{"compound": "1L-PtSe2 contacted by Cu (111)", "method": "r²SCAN+rVV10", "unrelaxed work of separation [J/m²]": 1.21, "spacing [Å]": 2.31, "work function of the contact [eV]": 5.07, "change of vacuum level on adding the sheet [eV]": -0.211}
{"compound": "Zr5Al3C (10-10)/Cu (100)", "method": "r²SCAN+rVV10", "work of separation [J/m²]": 3.32, "shortest distance across [Å]": 2.31, "contact potential [eV]": 0.0417}
{"compound": "Fm-3m ErAs(100) on Cmc21 Cs2S3(110)", "method": "r²SCAN+rVV10", "remark": "this method failed a lab check: work of separation", "work of separation [J/m²]": 0.375}
{"compound": "KOCN", "space_group": "Ima2, orthorhombic", "method": "r2SCAN", "net magnetic moment [μB/atom]": 0.00}